Computed values

Compound; Symmetry; Theory; Mean atomic volume [A^3/atom]
Ag2In2GeS6; Cc; PET-OMat-S (machine-learned potential); 24.4